{"compound": "Zr3Ni2CuAl3", "space_group": "P-62m", "method": "DFT (r2SCAN)", "calculated density [g/cm³]": 6.14, "atomisation energy per atom [eV/atom]": 5.15, "DOS at E_F [per eV per atom]": 0.462}
{"compound": "tetragonal Cs3Ag4Te6", "space_group": "No. 123", "system": "spin polarization neglected", "method": "r2SCAN+rVV10", "calculated density [g/cm³]": 6.03, "atomisation energy per atom [eV/atom]": 2.88, "DOS at E_F [per eV per atom]": 0.459}
{"compound": "orthorhombic CsAsO3", "space_group": "No. 20", "method": "DFT (r2SCAN)", "calculated density [g/cm³]": 4.06, "energy above the convex hull of competing phases [meV/atom]": 18, "atomisation energy per atom [eV/atom]": 4.07}
{"compound": "monoclinic LiV3O6", "space_group": "No. 8", "method": "DFT (r2SCAN)", "calculated density [g/cm³]": 4.36, "energy above the convex hull of competing phases [meV/atom]": 12, "atomisation energy per atom [eV/atom]": 5.89}
{"compound": "CdMnI4", "space_group": "Cm", "method": "r2SCAN+rVV10", "calculated density [g/cm³]": 4.45, "energy above the convex hull of competing phases [meV/atom]": 51, "atomisation energy per atom [eV/atom]": 2.48}
{"compound": "monoclinic CaVO3", "space_group": "No. 14", "observed": "CaVO3 (perovskite type, Pnma): density 4.291 g/cm³ (X-ray cell volume)", "method": "r2SCAN+U", "calculated density [g/cm³]": 4.29}
{"compound": "orthorhombic W2HI5", "space_group": "No. 38", "method": "r2SCAN+U+rVV10", "calculated density [g/cm³]": 5.95}
{"compound": "CsZr2Se6", "space_group": "Immm", "method": "r2SCAN+rVV10", "calculated density [g/cm³]": 5.49, "energy above the convex hull of competing phases [meV/atom]": -6, "atomisation energy per atom [eV/atom]": 4.60, "DOS at E_F [per eV per atom]": 0.08}
{"compound": "monoclinic ordered Sr0.5Ca0.5Br2", "space_group": "No. 10", "method": "optB86b-vdW", "calculated density [g/cm³]": 3.61, "energy above the convex hull of competing phases [meV/atom]": 35}
{"compound": "rock-salt YP", "space_group": "Fm-3m", "observed": "density 4.32 g/cm³ (X-ray), cohesive energy 1051 kJ/mol (heats of formation)", "method": "r2SCAN+rVV10", "calculated density [g/cm³]": 4.38, "atomisation energy per atom [eV/atom]": 5.83, "DOS at E_F [per eV per atom]": 0.077}
{"compound": "alpha-manganese monotelluride", "observed": "density 6 g/cm³ (hexagonal, 298 K), cohesive energy 585 kJ/mol (heats of formation)", "method": "DFT (r2SCAN)", "calculated density [g/cm³]": 6.19, "energy above the convex hull of competing phases [meV/atom]": 28, "atomisation energy per atom [eV/atom]": 3.31}
{"compound": "monoclinic Ca2Zr3O8", "space_group": "No. 6", "system": "spin polarization neglected", "method": "DFT (r2SCAN)", "calculated density [g/cm³]": 4.72, "atomisation energy per atom [eV/atom]": 6.96}
{"compound": "tetragonal YMn4Pt2Ge2", "space_group": "No. 139", "method": "r2SCAN+rVV10", "calculated density [g/cm³]": 9.41, "energy above the convex hull of competing phases [meV/atom]": 42, "atomisation energy per atom [eV/atom]": 4.91, "DOS at E_F [per eV per atom]": 0.50}
{"compound": "La2Pd2Cu15", "space_group": "R-3m", "method": "DFT (r2SCAN)", "calculated density [g/cm³]": 8.81, "energy above the convex hull of competing phases [meV/atom]": 31, "atomisation energy per atom [eV/atom]": 4.09, "DOS at E_F [per eV per atom]": 0.31}
{"compound": "hexagonal Pt2HfIn", "space_group": "No. 194", "method": "DFT (r2SCAN)", "calculated density [g/cm³]": 15.33, "energy above the convex hull of competing phases [meV/atom]": 48, "atomisation energy per atom [eV/atom]": 5.96, "DOS at E_F [per eV per atom]": 0.46}
{"compound": "galena (lead monosulfide)", "observed": "density 7.6 g/cm³ (galena), cohesive energy 574.2 kJ/mol, or 2.976 eV per atom (298 K)", "method": "DFT (r2SCAN)", "calculated density [g/cm³]": 7.45, "energy above the convex hull of competing phases [meV/atom]": -367, "atomisation energy per atom [eV/atom]": 3.55}
{"compound": "cubic Sr3AsCl3", "space_group": "No. 221", "method": "DFT-PBE", "calculated density [g/cm³]": 3.22, "energy above the convex hull of competing phases [meV/atom]": -45, "atomisation energy per atom [eV/atom]": 3.80}
{"compound": "cubic Li5Mg24", "space_group": "No. 217", "method": "DFT-PBEsol", "calculated density [g/cm³]": 1.55, "DOS at E_F [per eV per atom]": 0.40}
{"compound": "tetragonal TlAgCdS2", "space_group": "No. 119", "method": "DFT (r2SCAN)", "calculated density [g/cm³]": 6.73, "atomisation energy per atom [eV/atom]": 2.80}
{"compound": "tetragonal plumbic oxide", "space_group": "No. 139", "observed": "PbO2 (P42/mnm): cohesive energy 232 kcal/mol; PbO2 (plattnerite (tetragonal), P42/mnm): density 9.4 g/cm³", "method": "DFT-PBE", "calculated density [g/cm³]": 8.27, "energy above the convex hull of competing phases [meV/atom]": 358, "atomisation energy per atom [eV/atom]": 3.50}
{"compound": "monoclinic Be3Sc2S6", "space_group": "No. 10", "method": "DFT (r2SCAN)", "calculated density [g/cm³]": 2.62, "energy above the convex hull of competing phases [meV/atom]": 184, "atomisation energy per atom [eV/atom]": 4.86}
{"compound": "tetragonal ordered Hg0.5Cd0.5Se", "space_group": "No. 115", "method": "DFT (r2SCAN)", "calculated density [g/cm³]": 6.70, "energy above the convex hull of competing phases [meV/atom]": 7, "atomisation energy per atom [eV/atom]": 2.15}
{"compound": "β-gallium monoselenide", "space_group": "No. 194", "observed": "density 5.03 g/cm³ (hexagonal)", "method": "r2SCAN+rVV10", "calculated density [g/cm³]": 5.02, "energy above the convex hull of competing phases [meV/atom]": -90, "atomisation energy per atom [eV/atom]": 3.54}
{"compound": "rhombohedral C3PN3", "space_group": "No. 160", "method": "r2SCAN+D4", "calculated density [g/cm³]": 1.12, "energy above the convex hull of competing phases [meV/atom]": 840}